Ca$_2$Rh$_3$Ga$_5$ (Ibam) / r²SCAN / ρ: 6.82 g/cc / energy relative to the most stable decomposition products: 3 meV per atom / cohesion energy: 4.18 eV/atom / electronic density of states at the Fermi level N(E$_F$): 0.53 per eV per atom